First-principles data

[optB88-vdW//rev-vdW-DF2] reaction MoH2Cp2(g) + 20 H2O(g) → Mo(s) + 10 CO2(g) + 26 H2(g) (remark: this method missed its lab check, putting depositions too far uphill): electronic energy of reaction = 6.94 eV, ΔG_rxn (200 °C, each gas at 1 bar) = -5.03 eV, ΔG_rxn (300 °C, each gas at 1 bar) = -6.61 eV, ΔG_rxn (400 °C, each gas at 1 bar) = -8.26 eV
[r2SCAN+rVV10//rev-vdW-DF2] the reaction Rh(CH2CHCHCH2)Cp(g) + 18 N2O(g) → Rh(s) + 9 CO2(g) + 11/2 H2(g) + 18 N2(g) (remark: this method missed its lab check, putting depositions too far uphill): electronic energy of reaction = -43.35 eV, ΔG_rxn (200 °C, each gas at 1 bar) = -54.02 eV, ΔG_rxn (300 °C, each gas at 1 bar) = -55.89 eV, ΔG_rxn (400 °C, each gas at 1 bar) = -57.81 eV
[optB88-vdW//rev-vdW-DF2] the reaction Ru(Me-amd)2(CO)2(g) + 10 H2O(g) → Ru(s) + 6 CO2(g) + 4 HCN(g) + 17 H2(g), Me-amd: N,N'-dimethylacetamidinate (remark: this method missed its lab check, putting depositions too far uphill): electronic energy of reaction = 10.94 eV, ΔG_rxn (200 °C, each gas at 1 bar) = -1.71 eV, ΔG_rxn (300 °C, each gas at 1 bar) = -3.62 eV, ΔG_rxn (400 °C, each gas at 1 bar) = -5.57 eV